Sr2Ir4SnSb3 (P-4m2) by r²SCAN → modulus of elasticity in shear 41.4 GPa, modulus of elasticity 112 GPa, Poisson's ratio 0.35, D_calc 10.8 g/cm3, bulk modulus 122 GPa, universal anisotropy factor AU 0.18
Hf3ZnC2 (P63/mmc) by r²SCAN → ratio of absorption cross-section to particle volume for a small sphere suspended in water at wavelengths of 400 to 700 nm 18 μm²/μm³, ratio of absorption cross-section to particle volume for a small sphere suspended in water at wavelengths of 700 to 1350 nm 6.9 μm²/μm³